Computed values

r2SCAN meta-GGA run on Zn2LaAs2 in P-3m1 finished: phonon contribution to the basal-plane electrical resistivity at room temperature = 41.70 uOhm cm, ρ_ph(300 K) along c = 390.7 uOhm cm, electron-phonon coupling constant λ = 0.648, 300 K electron mean free path = 3.384 nm
r²SCAN+D3(BJ)-ATM run on orthorhombic AlAs3BIn in Pmn2_1 finished: formation enthalpy = -0.19 eV/atom
rMS-RPBEl run on tetragonal Mg2OS in I-42d finished: computed bandgap = 3.20 eV
PET-OMat-S (machine-learned potential) run on monoclinic K2N9Na in C2/m finished: transverse elastic wave velocity in the polycrystal = 1.930 km s⁻¹, Debye temperature Θ_D from the average sound velocity = 241.9 K
rVV10 run on rhombohedral HfS6SnV in R3 finished: N(E) within ~0.2 eV of E_F = 0.344 states/eV per atom
optB86b-vdW run on rhombohedral AsSn2Te in R-3m (remark: without LO-TO splitting) finished: highest phonon wavenumber at q = 0 (without LO–TO splitting) = 135 cm-1
r2SCAN meta-GGA run on ZrNiAl in P63/mmc finished: phonon contribution to the basal-plane electrical resistivity at room temperature = 40.67 uOhm cm, ρ_ph(300 K) along c = 21.64 uOhm cm, electron-phonon coupling constant λ = 0.506, 300 K electron mean free path = 4.817 nm
HSE06 hybrid DFT run on trigonal At2AuLi in P3m1 finished: computed bandgap = 0.80 eV
GGA-PBEsol run on orthorhombic AuMgPtRh in Pmmm finished: softest optical mode frequency at q = 0 (negative if unstable) = 88.44 cm-1
HSE06 hybrid DFT run on rhombohedral Al2In3P2Sb3 in R3m, +3% [1-100] uniaxial strain, lateral dimensions fixed finished: computed bandgap = 0.00 eV
DFT-LDA run on cubic perovskite barium zirconium trisulfide finished: softest optical mode frequency at q = 0 (negative if unstable) = -60.49 cm-1, birefringence n_∥ − n_⊥ relative to the optic axis = 0.000
GGA-PBEsol run on LaNi2P2 in I4/mmm finished: N(E) within ~0.2 eV of E_F = 0.369 states/eV per atom, direction-averaged Drude plasma frequency = 4.050 eV, ab-plane unscreened plasma frequency = 3.845 eV, c-axis Drude plasma frequency = 4.431 eV, direction-averaged resistivity scaling figure of merit (ρ_0λ) = 15.08 10⁻¹⁶ Ω m², basal-plane resistivity scaling figure of merit (ρ_0λ) = 16.84 10⁻¹⁶ Ω m²
AM05 run on tetragonal Al2CuSc in P4/mmm finished: volume = 15.9 Å3/atom
PBEsol+D3(BJ) run on BaMgO2 in P4/nmm finished: computed bandgap = 2.78 eV
GGA-PBEsol run on monoclinic FeLaSi2 in C2/m finished: volume = 17.6 Å3/atom
HSE06 hybrid DFT run on tetragonal CLaSnTi2 in P4/mmm finished: computed bandgap = 0.00 eV
vdW-DF-C09 run on tetragonal CaMgSe2 in P4/mmm finished: formation enthalpy = -1.74 eV/atom
DFT-LDA run on cubic BaGeMg in F-43m finished: mixing enthalpy with respect to Fm-3m Mg2Ge and Fm-3m Ba2Ge = 5.660 meV atom⁻¹
MACE-MPA-0 (machine-learned potential) run on monoclinic CdMgSSe2Zn in Cc, under uniaxial strain of +0.75% in the [010] direction finished: volume = 25.7 Å3/atom
GGA-PBEsol run on trigonal C4Si2VW in P3m1 finished: computed bandgap = 0.00 eV
LDA+SOC run on monoclinic Ge7PbSiSn in Cm (remark: doubtful: it includes the strain energy of another functional's geometry) finished: mixing enthalpy with respect to Cm Sn2Ge7Si and Cm Pb2Ge7Si = 1.664 meV atom⁻¹
PET-MAD-S 1.6 (machine-learned potential) run on rhombohedral CdSe3Te2Zn4 in R3m finished: bulk modulus B = 51 GPa
HSE06 hybrid DFT run on hexagonal Nb2Si in P6_3/mmc, in the Hf2Si lattice finished: N(E) within ~0.2 eV of E_F = 0.731 states/eV per atom
rVV10 run on tetragonal Ca2F7K3 in I4/mmm (remark: doubtful) finished: m_h* (harmonic average over directions) = 5.469 m₀
GGA-PBEsol run on Ga4AlAsSb4 in R3m finished: c33 = 110.2 GPa, c44 = 28.26 GPa, Poisson's ratio (Hill) = 0.259, Vickers hardness H_V from an empirical formula = 4.725 GPa, longitudinal wave velocity of the polycrystalline aggregate = 4.285 km s⁻¹, transverse elastic wave velocity in the polycrystal = 2.444 km s⁻¹
r2SCAN meta-GGA run on rhombohedral K4Sb2Zn in R-3m, (10-10) biaxial strain, ε = +2% (remark: doubtful) finished: mean electronic dielectric constant ε_∞ = 4.677, static refractive index n(0) averaged over directions = 2.163
GGA-PBEsol run on TiPtAg in I4mm finished: c13 = 123.8 GPa, c33 = 239.1 GPa, c44 = 82.05 GPa, Poisson's ratio (Hill) = 0.357
HISS run on tetragonal Bi3O2S3 in I4/mmm, under uniaxial strain of -1.5% in the [100] direction finished: computed direct band gap = 0.992 eV
HISS run on rhombohedral Al2AsIn3Sb4 in R3m finished: computed bandgap = 0.66 eV
WC run on SrMnCoP2 in I-4m2 (remark: doubtful: it includes the strain energy of another functional's geometry) finished: formation enthalpy = -0.90 eV/atom
r2SCAN meta-GGA run on ZrTiV2N2 in Pm finished: calculated density = 6.136 g/cm^3, average nearest-neighbour interatomic distance = 2.048 angstrom, a = 4.755 angstrom, b-axis length = 2.951 angstrom, c = 5.192 angstrom, conventional unit-cell parameter β = 92.32 °
PET-MAD-S 1.6 (machine-learned potential) run on RaSrBiAsO6 in R3 finished: volume = 14.5 Å3/atom